First-principles data

(10-10) ZnMn2C surface in No. 194, film thickness 9.7 Å
functional: DFT-r2SCAN
work function: 3.83 eV

Ti5InBi2 in I4/mcm
functional: SevenNet-0 (machine-learned potential)
volume: 19.8 Å³/atom